Calculated properties

Crystal	System	Theory	Remark	Thermodynamic charge-state transition energy (+2/0) measured from the valence band top of amorphous InGa3Zn2O8 [eV]
V_O defect in the interface region of a-Al2O3 on a-InGa3Zn2O8	1.2 Å from interface 2 in a-Al2O3, coordinated by 3 Al	DFT-r2SCAN	one site in one model; one charge is only metastable; a nearby site is lower; a lower state of another sort isn't counted; not converged with the cell's size; a lower structure may be missing; the same calculation in HSE06 missed its lab check	3.27